Calculations on tetragonal InHCl (I4/mmm, tetragonal) with HSE yield a theoretical density of 2.727 g/cm3 and a largest Cl–ligand distance in the first coordination shell of 3.201 Å.